DFT results

Ti4CN3 (R-3m), (01-15) surface, ending in half a plane of N over Ti, N, Ti and C by r²SCAN -> tensile surface stress τ averaged over in-plane directions 2.2 N/m
C15H15NSe2 (P-1), P on N's site, in equilibrium with the phases into which the crystal would decompose by r2SCAN+rVV10 with HSE06 band edges -> energy of formation for net charge +1 with the electron chemical potential at the VBM 2.30 eV, energy of formation for net charge 0 with the electron chemical potential at the VBM 2.42 eV, energy of formation for net charge -1 with the electron chemical potential at the VBM 5.81 eV, energy of formation for net charge -2 with the electron chemical potential at the VBM 9.73 eV
Na5Hf2F13 (C2/m), Mg_Na, Wyckoff 4i, x = 0.16, y = 0, z = 0.43, growth conditions giving the defect its lowest formation energy by r2SCAN with HSE06 band edges (remark: further charges may be stable) -> energy of formation for net charge +1 with the electron chemical potential at the VBM -6.03 eV, energy of formation for net charge 0 with the electron chemical potential at the VBM 0.89 eV, energy of formation for net charge -1 with the electron chemical potential at the VBM 10.13 eV, energy of formation for net charge -2 with the electron chemical potential at the VBM 19.20 eV
6H-Ba3NiRu2O9, (10-10) face, terminated by a half-occupied layer of Ba2Ni2, with O beneath by r2SCAN+U -> calculated surface band gap 0.89 eV
Tl2FeCl2F2 (C2/m) by r2SCAN+U+rVV10 -> Fe-projected spin moment magnitude from a calculation with spin-orbit coupling 3.36 μB
chalcostibite-type copper antimony diselenide, v_Se, Wyckoff position 4c at (0.12, 0.25, 0.32) by r2SCAN+rVV10 with HSE06 band edges (remark: further charges may be stable) -> zero-phonon line for hole capture in charge state +1 0.90 eV, lattice relaxation energy for hole capture by the +1 charge state 0.23 eV, ⟨ħω⟩ (h⁺ capture, initial q = +1) 7 meV, lower bound on the electron–phonon coupling strength (Huang–Rhys S) for hole capture at defect charge +1 34.0, classical activation barrier to radiationless hole capture at a centre of charge +1 0.50 eV, free-to-bound emission peak (radiative hole capture, initial q = +1) 0.67 eV
ordered CdSe0.5S0.5 (P3m1), (11-20) face, Cd2SeS-terminated, with Cd2SeS beneath, from the bulk band edges by r2SCAN+rVV10 -> ionization potential (IP) 5.99 eV
Co8Pt3 (C2/m), (31-2) surface, ending in Co8Pt3 over Co8Pt3 by r²SCAN -> displacement of surface cobalt atoms away from the middle of the slab -0.09 Å, displacement of surface platinum atoms away from the middle of the slab 0.06 Å
Y2In (P63/mmc), (10-10) face, YIn-terminated, with 2 Y beneath by r²SCAN -> displacement of surface yttrium atoms away from the middle of the slab 0.04 Å, displacement of surface indium atoms away from the middle of the slab -0.15 Å
Ca2BiGaO6 (P21/c), v_Ca by r2SCAN with HSE06 band edges -> zero-phonon transition energy for electron capture by the q = -1 defect 1.38 eV, Franck-Condon shift dFC for capture of an electron by a center of charge -1 0.67 eV, average phonon energy for electron capture in charge state -1 48 meV, lower limit on the Huang–Rhys factor for electron capture by a center of charge -1 14.0, classical electron capture barrier ΔEb (initial charge -1) 0.19 eV, emission peak energy for radiative electron capture in charge state -1 0.71 eV
Ti0.25Hf0.75B2 (P6/mmm), chemically disordered alloy by r²SCAN -> average Ti–B bond length 2.46 Å, average Hf–B bond length 2.49 Å
MnNbO4 (C2/m), (0 0 1) face, O-terminated, with O and MnO beneath by r2SCAN+U -> surface energy γ 0.46 J/m2